First-principles data

Crystal & Symmetry & Functional & Heat of formation [eV atom⁻¹] \\
\hline
CuInTiTe3 & P21/m & r2SCAN+rVV10 & -0.49 \\
KSbH$_{2}$Br$_{8}$ & P$\bar{1}$ & r2SCAN+rVV10 & -0.65 \\
Y$_{8}$GeSb$_{4}$Se$_{3}$ & R$\bar{3}$m & r2SCAN+rVV10 & -1.64 \\
Ti4C2SeS & P-6m2 & r2SCAN & -1.32 \\
Tl2BaCeCl8 & Pmmm & r2SCAN+rVV10 & -2.09 \\
Tl₂EuP₄O₁₂ & #82 & r2SCAN & -2.33 \\
BaRh & Cmcm & r2SCAN & -0.22 \\
Sr$_{3}$Ga$_{8}$ & Immm & r2SCAN & -0.54 \\
Rb3NdY2S6 & C2/m & r2SCAN+rVV10 & -2.16 \\
Mg$_{4}$IrAu$_{3}$ & P4/mmm & r2SCAN & -0.55 \\
YSc$_{11}$ & P6/mmm & r2SCAN & 0.07 \\
Ba$_{2}$CaSn$_{6}$ & P$\bar{3}$m1 & r2SCAN & -0.54 \\
Ba$_{5}$Au & Cm & r2SCAN & -0.26 \\
ScNi$_{6}$As$_{4}$ & P$\bar{6}$m2 & r2SCAN & -0.46 \\
KGdMgS$_{3}$ & P2$_{1}$/m & r2SCAN+rVV10 & -1.90 \\
LaCoNiGe$_{2}$ & I$\bar{4}$m2 & r2SCAN & -0.64 \\
C$_{10}$H$_{16}$Cl$_{4}$N$_{6}$Pd & P$\bar{1}$ & r2SCAN+rVV10 & -0.30 \\
MoRh2 & Cmcm & r2SCAN & -0.25 \\
Ra$_{2}$CrPuO$_{6}$ & Fm$\bar{3}$m & r2SCAN+U & -2.98 \\
Ni$_{3}$Cu$_{3}$Ga$_{2}$ & Pmmm & r2SCAN & -0.22 \\
SmIr$_{4}$B$_{4}$ & P4$_{2}$/n & r2SCAN & -0.64 \\
Sc$_{2}$Mg$_{2}$InGa & P$\bar{6}$m2 & r2SCAN & -0.39 \\
Hf2CrNi & P4/mmm & r2SCAN & -0.13 \\
CuMnAsS4 & Imma & r2SCAN & -0.45 \\